r2SCAN predicts that the (110) facet of tetragonal C5Hf4Nb [No. 139] (9.1-Å-thick slab) (remark: doubtful: it includes the strain energy of another functional's geometry) has a specific surface energy of 1.77 J m⁻².
PBE gives the (11-20) surface of ScCdInO4 [R3m] (6.8 Å film) (remark: doubtful: it includes the strain energy of another functional's geometry) a specific surface energy of 1.01 J m⁻².
PBEsol predicts that the (110) facet of tetragonal GeMoSi [No. 107] (6.9-Å-thick slab) (remark: doubtful: it includes the strain energy of another functional's geometry) has a specific surface energy of 2.15 J m⁻².
r2SCAN gives the (100) facet of orthorhombic MgN2Si (13.2-Å-thick slab) (remark: doubtful: it includes the strain energy of another functional's geometry) a specific surface energy of 2.11 J m⁻².
PBE gives the (101) facet of tetragonal Br2Cs2I4Sn [No. 139] (13.6-Å-thick slab) a specific surface energy of 0.04 J m⁻².
EAM (force field) gives the (100) surface of FeCo2Ni [I-4m2] (5.2 Å film) a specific surface energy of 1.91 J m⁻².
PBEsol gives the (100) surface of NbAsP [C2/m] (4.0 Å film) (remark: doubtful: it includes the strain energy of another functional's geometry) a specific surface energy of 1.55 J m⁻².
MS2 gives the (0001) facet of hcp Ag (11.8-Å-thick slab) (remark: doubtful: it includes the strain energy of another functional's geometry) a specific surface energy of 1.04 J m⁻². Measurements on Ag (Fm-3m) find a mean surface energy of 1.14 J/m² (crystal-vapor).
PBEsol predicts that the (100) facet of monoclinic Mg5O6Zn [No. 12] (6.3-Å-thick slab) has a specific surface energy of 0.98 J m⁻².
PBE predicts that the (11-20) facet of hexagonal perovskite Cl3CsMg (14.9-Å-thick slab) has a specific surface energy of 0.14 J m⁻².
LDA (VWN) predicts that the (001) surface of rock-salt AlAs [Fm-3m] (10.5 Å film) (remark: doubtful: it includes the strain energy of another functional's geometry) has a specific surface energy of 0.57 J m⁻².
PET-OMat-S (machine-learned potential) gives the (10-10) facet of rhombohedral AlCo [No. 166] (3.9-Å-thick slab) a specific surface energy of 1.69 J m⁻².
r²SCAN+D3(BJ) predicts that the (100) facet of tetragonal AsBeLi [No. 129] (5.6-Å-thick slab) (remark: doubtful: it includes the strain energy of another functional's geometry) has a specific surface energy of 0.93 J m⁻².
PBE gives the (10-10) facet of trigonal PbS3Sn2 [No. 164] (14.5-Å-thick slab) a specific surface energy of 0.20 J m⁻².
PET-OMat-S (machine-learned potential) predicts that the (001) facet of orthorhombic Ag3Au [No. 59] (5.0-Å-thick slab) has a specific surface energy of 0.72 J m⁻².
AM05 gives the (110) surface of MoNiSi [F-43m] (9.9 Å film) (remark: doubtful: it includes the strain energy of another functional's geometry) a specific surface energy of 2.13 J m⁻².
SevenNet-l3i5 (machine-learned potential) gives the (11-20) facet of rhombohedral AlGaO3 [No. 161] (9.7-Å-thick slab) a specific surface energy of 1.50 J m⁻².
PBEsol predicts that the (11-20) facet of LiNbO3-type MgO3Si (7.3-Å-thick slab) (remark: doubtful: it includes the strain energy of another functional's geometry) has a specific surface energy of 1.36 J m⁻².
PBE gives the (110) surface of half-Heusler NiMnSb [F-43m] (4.2 Å film) a specific surface energy of 1.16 J m⁻².
PBE predicts that the (10-10) facet of trigonal N2VW [No. 164] (9.7-Å-thick slab) has a specific surface energy of 2.08 J m⁻².
PBEsol predicts that the (111) surface of AuBi2 [Fm-3m] (16.4 Å film) (remark: doubtful: it includes the strain energy of another functional's geometry) has a specific surface energy of 0.57 J m⁻².
r2SCAN predicts that the (100) facet of tetragonal AgIO4 [No. 121] (7.8-Å-thick slab) (remark: doubtful: it includes the strain energy of another functional's geometry) has a specific surface energy of 0.21 J m⁻².
PBE gives the (100) facet of epsilon-Ag3Sn [No. 59] (9.6-Å-thick slab) (remark: doubtful: it includes the strain energy of another functional's geometry) a specific surface energy of 0.49 J m⁻².
MACE-MPA-0 (machine-learned potential) predicts that the (110) facet of tetragonal BO4Sb [No. 141] (8.9-Å-thick slab) has a specific surface energy of 0.94 J m⁻².
PET-OMat-S (machine-learned potential) predicts that the (10-10) facet of hexagonal Na2Pt [No. 194] (4.2-Å-thick slab) has a specific surface energy of 0.37 J m⁻².
PW91 predicts that the (11-20) facet of wurtzite CdS [No. 186] (8.4-Å-thick slab) (remark: doubtful: it includes the strain energy of another functional's geometry) has a specific surface energy of 0.33 J m⁻².
PBEsol predicts that the (11-20) facet of trigonal CN2V2Zr [No. 156] (6.1-Å-thick slab) has a specific surface energy of 2.40 J m⁻².
r2SCAN gives the (11-20) facet of trigonal Al4Bi2PSb [No. 156] (10.8-Å-thick slab) (remark: doubtful: it includes the strain energy of another functional's geometry) a specific surface energy of 0.38 J m⁻².
MACE-MPA-0 (machine-learned potential) predicts that the (11-20) surface of TiMoN2 [P-6m2] (3.5 Å film) has a specific surface energy of 1.48 J m⁻².
WC gives the (110) surface of ScInN2 [P4/mmm] (11.4 Å film) (remark: doubtful: it includes the strain energy of another functional's geometry) a specific surface energy of 1.03 J m⁻².
PBE+D3(BJ) predicts that the (110) facet of cubic NaTl [No. 221] (8.1-Å-thick slab) (remark: doubtful: it includes the strain energy of another functional's geometry) has a specific surface energy of 0.51 J m⁻².
MACE-MPA-0+D3(BJ) (machine-learned potential) predicts that the (010) facet of monoclinic GeN2OSi [No. 9] (11.2-Å-thick slab) has a specific surface energy of 1.94 J m⁻².